With PET-OMat-S (machine-learned potential), we obtain for Cd<sub>4</sub>MgSe<sub>2</sub>Te<sub>3</sub> in R3m (at p = 6 GPa) a mean atomic volume of 29.5 A^3/atom. Calculations on Li3H3I2ClBr3 in Cm (+0.5% biaxial strain in the (001) plane) with MACE-MPA-0+D3(BJ) (machine-learned potential) yield a mean atomic volume of 24.9 A^3/atom. With HSE, we obtain for BaBO<sub>3</sub> in P1 (at p = 1.5 GPa) a mean atomic volume of 15.4 A^3/atom. With SevenNet-l3i5+D3(BJ) (machine-learned potential), we obtain for SiGe<sub>3</sub>S<sub>4</sub>Se<sub>4</sub> in Imm2 (remark: doubtful: it relaxed to a cell whose proportions differ from the given one's by over 8%) a mean atomic volume of 25.2 A^3/atom.